{"compound": "Ga3SiCN3", "space_group": "Pm", "method": "r²SCAN", "isochoric specific heat capacity (298 K) [J/(g K)]": 0.449}
{"compound": "Mn3OF5", "space_group": "C2/m", "method": "r2SCAN+U", "mean onsite force constant of the manganese atoms [N/m]": 214, "mean onsite force constant of the oxygen atoms [N/m]": 187, "mean onsite force constant of the fluorine atoms [N/m]": 94}
{"compound": "cinnabar-type HgSe", "space_group": "P3_221", "method": "r2SCAN+rVV10", "square root of the per-axis mean-square displacement (MSD) of Hg at 298 K [angstrom]": 0.152, "square root of the per-axis mean-square displacement (MSD) of Se at 298 K [angstrom]": 0.122}
{"compound": "SmBS3", "space_group": "Pna21", "method": "r²SCAN", "largest linear electro-optic coefficient [pm/V]": 4.18, "maximum n³r [pm/V]": 67.4, "largest n³r divided by the dielectric constant along the field [pm/V]": 4.31}